Simulation summary

| formula | space group | system | functional | result |
|---|---|---|---|---|
| Ca<sub>2</sub>VN<sub>3</sub> | Cmc2<sub>1</sub>, #36 | As<sub>N</sub> center (4-fold site), substitution level 1/18 | HSE | a 10.73 Å; lattice parameter b 6.382 Å; cell parameter along the c axis 5.431 Å; mean distance between the dopant and its 2 nearest neighbours 2.395 Å; ΔV/V (per-atom volumes) 3.446 % |
| wolframite-type ScTaO<sub>4</sub> | - | Ag<sub>Sc</sub> center, substitution level 1/4 | HSE | a 4.797 Å; lattice parameter b 5.711 Å; cell parameter along the c axis 5.127 Å; mean distance between the dopant and its 6 nearest neighbours 2.151 Å; ΔV/V (per-atom volumes) 0.752 % |
| Na<sub>5</sub>InO<sub>4</sub> (010) | Pmmn, #59 | 11.4 Å slab | r2SCAN+D4 | γ<sub>surf</sub> 0.85 J m⁻² |
| ZrZn<sub>3</sub> (0001) | P6<sub>3</sub>/mmc, #194 | 10.8 Å slab | GGA-PBEsol | calculated bandgap energy 0.00 eV |
| PdAu<sub>2</sub>Cu<sub>2</sub>Zn<sub>2</sub> | - | (001)-oriented film, thickness t ≈ 12 Å (ordered-cell indices), In substitution at the outermost Au sites | r²SCAN | DOS within ~0.2 eV of E<sub>F</sub> 0.344 states/eV per atom |
| KLaTi2O6 | P4/mmm | N substituting for O (site 3 of 3), 1 in 24 | vdW-DF | total spin moment per cell 1 μB; largest on-site spin moment 0.673 μB |
| Y<sub>5</sub>ScN<sub>6</sub> | C2/m, #12 | La<sub>Y</sub> center (site 3 of 3), substitution level 1/15 | CAM-B3LYP | calculated largest eigenvalue gap in the neighborhood of the Fermi level 3.879 eV; calculated energy of the lowest unoccupied state relative to the highest occupied state 3.879 eV |
| TiO<sub>2</sub> | - | (001)-oriented film, slab thickness of about 7 Å | r²SCAN | electron affinity 4.05 eV |